DD-PBE0 on HSE06 geometries predicts that the V(O) defect in rutile titania (charge 0, spin 1, about C1 symmetry, nucleus: Ti with 6 O at 1.98 to 2.05 Å, 5.45 Å from the atom with the most spin) (remark: hardly checked against measurements for such a metal; much of the isotropic part may be the PAW potential's error; the orbital term is left out, and may be large) has a ⁴⁷Ti isotropic hyperfine coupling constant of 11.2 MHz.